Randomly placed Mg atoms on Mo sites in Mo in Im-3m (6.0 per 100 lattice sites, atoms at rest, averaged over directions) was studied in r2SCAN + Kubo-Greenwood on PBEsol geometries, where its residual resistivity equals 33.5 μΩ cm and its residual resistivity per defect concentration equals 5.6 μΩ cm per % of sites.